DFT results

* Ca1 O2 S1 (space group Aea2): r²SCAN (remark: doubtful: the cell and its end members may not have kept one structure) mixing enthalpy with respect to Aea2 CaO3 and Aea2 CaS3 -565.0 meV atom⁻¹